Simulation summary

[r2SCAN + transition-state theory] hydrogen interstitial (H_i) in amorphous In-Ga oxide with In:Ga = 1:5, 180-atom sample no. 5 (remark: a learned potential made the glass; the activation energy is too high, to judge by measurements): Arrhenius E_a of defect diffusivity D, charge +1, 100–400 °C = 1.06 eV, lg(D_0 / cm² s⁻¹), charge state +1, Arrhenius fit over 100–400 °C = -2.4
[LAK on r2SCAN geometries] In2O3 (Ia-3) at a substitutional Ge doping level of 1.9×10²¹/cm³ (6.25% of In positions), periodic array of neutral dopants, site beside 6 O, at the undoped r2SCAN lattice, site symmetry -3, no spin-orbit coupling (remark: not checked against measurements; another form is close in energy, and other methods may prefer it): ε_F − ε_c for the undoped host with a jellium background at matched electron concentration = 1.660 eV
[optB88-vdW//r2SCAN+rVV10] amorphous HfO2 with 6.7 OH/nm², reaction [C2H5S]* + HfCp(NMe2)3 → NMe2* + [C2H5S]Hf(C5H5)(NMe2)2 (HfCp(NMe2)3 = (cyclopentadienyl)tris(dimethylamido)hafnium) at a full inhibitor layer of ethanethiol (bound by EtSH + OH* → C2H5S* + H2O; 3.3 per nm²), less one molecule per cell,, 1.19 nm² cell (remark: not checked against measurements; a lower path may exist; from a constrained structure, not a true saddle; one patch of a glass that a learned potential made; the products lie above the transition state): E_TS relative to the separated reactants = -0.44 eV
[r2SCAN] amorphous In-Zn-O with In:Zn = 1:3, O atom (bonded to 2 In and 3 Zn; 2.58 Å from the defect) at an O vacancy (charge 0; the missing O was bonded to 2 In and 2 Zn; nearest metals Zn at 1.5 Å, In at 1.9 Å, In at 2.4 Å, Zn at 2.6 Å and Zn at 3.0 Å) (remark: such values missed their lab check; a learned potential made the glass; it may ionize in a larger cell; includes a lasting rearrangement of the glass): ¹⁷O quadrupolar coupling constant C_Q = 1.63 MHz, electric field gradient asymmetry parameter = 0.14
[r2SCAN] fcc Rh(111) / 1 atomic plane of hcp Ru(0001) / fcc Rh(111) junction, listed from the bottom up, strained by up to 0.4%, close-packed rows parallel, the two leads twinned (remark: an idealized interface): interfacial separation between Ru and the overlying Rh = 2.14 Å, minimum interatomic distance d(Ru–Rh) from the Ru to the upper Rh = 2.65 Å
[LDA] manganese-doped tetragonal Hf0.5Zr0.5O2 (space group P42/nmc) with Mn on 6.25% of its cation sites and compensating vacancies on 3.12% of its O sites, stress-free, one quasi-random Hf15Zr15Mn2O62 cell (remark: the same calculation in r2SCAN+rVV10 missed its lab check): ⟨ε^S⟩, static relative permittivity = 39.0, smallest eigenvalue of the static ε_r tensor at zero strain change = 22.1, ε_2^S (static, ε_1^S ≤ ε_2^S ≤ ε_3^S, principal values) = 41.7, ε_max^S (static, largest principal value) = 53.2
[BEEF-vdW on rev-vdW-DF2 geometries] clean silver (111) surface, ordered monolayer of the thiol C12H26S (R-SH → RS* + ½ H2, R = dodecyl), 5.56 molecules per nm², 2 per cell (remark: this kind of calculation missed its lab check; without the metal adatoms that real thiolates bind; such changes were mostly too negative): coating-induced work function change = -0.69 eV
[LAK] rock-salt tantalum(IV) carbide (space group Fm-3m, cubic) (remark: not checked against measurements): specific Sharvin conductance, (001) plane = 0.946 ×10¹⁵ S/m², specific Sharvin conductance, (110) plane = 1.08 ×10¹⁵ S/m², specific Sharvin conductance, (111) plane = 1.14 ×10¹⁵ S/m², average Sharvin conductance per unit area over all plane orientations = 1.08 ×10¹⁵ S/m²
[transition-state theory on HSE06-D3(BJ)//r2SCAN+rVV10] AlN(0001) with 3/4 ML NH2 and 1/4 ML NH3 on the top-layer Al atoms, reaction N-H* + MoO2Cl2 → N-MoO2Cl* + HCl, 1.00 nm² cell, gas at 10 Pa (remark: r2SCAN+rVV10 missed its lab check on sticking probabilities; a higher saddle may lie on the way; a lower path may exist; other bonds change too; the adsorbed by-product has given its proton to another atom; the polar slab has an unscreened field; the saddle may be that of another motion): log10 of the backward rate constant (s⁻¹) at 250 °C = 1.5
[LAK + Boltzmann transport with a constant mean free path] Ni3Zr2Si4 (space group Cmce, orthorhombic), r2SCAN structure, axes a < c < b (remark: the same calculation in r2SCAN missed its lab check; a component's sign depends on the scattering that is assumed; so anisotropic that a polycrystal's value can lie far from the mean): ordinary R_H (B ∥ a, B → 0, 295 K) = 8.32 ×10⁻¹⁰ m³/C, ordinary Hall coefficient for B ∥ b and ω_cτ ≪ 1 at 295 K (R_H < 0 for electrons) = 2.53 ×10⁻¹⁰ m³/C, ordinary weak-field Hall coefficient at 295 K with the field along the c axis (negative for electron-like carriers) = -0.813 ×10⁻¹⁰ m³/C, direction-averaged ordinary low-field Hall coefficient R_H at 295 K (negative for electrons) = 3.35 ×10⁻¹⁰ m³/C
[r2SCAN-D4//ωB97X-D3(BJ)] gas-phase formation of TaClF4 and SiCl3F from TaF5 and SiCl4 via ligand exchange (remark: not checked against measurements): enthalpy of reaction at 298 K = -22.7 kJ mol⁻¹
[PBEsol] Ta_4 cluster on bare TaN(100) with a distorted cubic structure of the substrate, lowest heaped or upright form (remark: a soft, vacancy-free slab, unlike the real crystal): r_min(Ta-Ta) within the cluster = 2.58 Å, nearest-neighbor distance to a surface N atom = 2.04 Å, net atomic charge summed over the cluster, Bader method = 0.97 e, net spin magnetisation of the cluster by Hirshfeld partitioning = 2.0 μ_B, adhesion energy of the cluster to the support, without cluster relaxation energy (positive = attractive) = 8.39 eV
[HISS] hafnium zirconate (HfZrO4) (space group Pc, monoclinic), Y dopant on a Hf site, net spin 1 μB at charge 0 and 0 μB at charge -1 (remark: the same atoms are lower as another defect; the host also self-traps holes; from an extrapolated curve; such barriers missed their lab check, and real ones can be far lower): classical hole-capture energy barrier from the crossing of the configuration-coordinate curves, initial charge -1 = 0.01 eV, hole capture barrier from Marcus theory (initial charge state -1) = 0.02 eV
[r2SCAN molecular dynamics] germanium (Ge) (space group Fd-3m, cubic), Ge knock-on, bonded to 4 Ge, 144-atom cell at 0 K, kicked about 3° off [110], 37° from pointing at a bonded neighbour, on a line that passes 0.2 Å from the Ge atom 4.0 Å ahead, one trajectory after a recoil of 32.6 eV: distance of the primary knock-on atom (PKA) from its initial position at 666.6 fs = 7.45 Å, distance of the primary knock-on atom (PKA) from its initial position at 1000.85 fs = 7.24 Å, distance of the primary knock-on atom (PKA) from its initial position at 1495.85 fs = 7.38 Å
[r2SCAN] α-quartz silicon(IV) oxide, complex of a C dopant on a Si site and a K interstitial defect, charge 0, C1 symmetry, local vibrational mode: the highest of 3, mainly a stretch of O-C (remark: its lab check passed, but had no case like this): ¹²C→¹³C isotope shift of the harmonic frequency for the defect's C atom = -21.1 cm⁻¹, harmonic wavenumber shift Δν for ¹⁸O-for-¹⁶O substitution at one oxygen atom 1.32 Å from the defect's carbon = -31.9 cm⁻¹
[r2SCAN + SOC + Boltzmann transport with a constant relaxation time] InRh2La2 (space group P4/mbm, tetragonal), r2SCAN structure (remark: the same calculation in r2SCAN missed its lab check on Hall coefficients for a constant mean free path): ordinary R_H (B ∥ a, B → 0, 295 K) = -6.52 ×10⁻¹⁰ m³/C, ordinary weak-field Hall coefficient at 295 K with the field along the c axis (negative for electron-like carriers) = -18.9 ×10⁻¹⁰ m³/C, direction-averaged ordinary low-field Hall coefficient R_H at 295 K (negative for electrons) = -10.7 ×10⁻¹⁰ m³/C